Simulation summary

In5N2As2Sb in R3m, #160 by PET-MAD-S 1.6 (machine-learned potential) => elastic constant C44 18.51 GPa, Poisson's ratio (Hill average) 0.348, longitudinal speed of sound in a polycrystal 4.005 km/s, transverse speed of sound in a polycrystal 1.934 km/s, elastic Debye temperature 224.9 K
ordered Ca0.5Sr0.5ZnSn in P-3m1, #164 by PET-OMat-S (machine-learned potential) => elastic constant C44 28.82 GPa, Poisson's ratio (Hill average) 0.199, longitudinal speed of sound in a polycrystal 3.901 km/s, transverse speed of sound in a polycrystal 2.392 km/s, elastic Debye temperature 263.0 K
lutetium titanium nitride (LuTi3N4) in P63/mmc, #194 by MACE-MPA-0 (machine-learned potential) => elastic constant C44 169.7 GPa, Poisson's ratio (Hill average) 0.232, longitudinal speed of sound in a polycrystal 7.924 km/s, transverse speed of sound in a polycrystal 4.683 km/s, elastic Debye temperature 708.6 K
Ir3Zn2 in R-3m by PET-OMat-S (machine-learned potential) => elastic constant C44 65.33 GPa, Poisson's ratio (Hill average) 0.313, longitudinal speed of sound in a polycrystal 4.627 km/s, transverse speed of sound in a polycrystal 2.412 km/s, elastic Debye temperature 331.0 K